Within HSE06, La2N2S in C2/m, No. 12 is found to have a theoretical min. direct gap of 0.69 eV.
Within HSE06, Ho3OsO7 in C2221, No. 20 (remark: 4f levels left out) is found to have a theoretical min. direct gap of 2.38 eV and a theoretical Eg^SOC of 1.98 eV.
In3GaO6 in Ia-3 was studied in HSE06, where its theoretical min. direct gap equals 2.87 eV, its theoretical Eg^SOC equals 2.79 eV, its D_calc equals 6.94 g/cm3 and its decomposition energy ΔEd (compound minus competing phases) equals 45 meV/atom.
TlAcO3 in P21/m, No. 11 was studied in HSE06, where its theoretical min. direct gap equals 2.84 eV and its D_calc equals 8.23 g/cm3.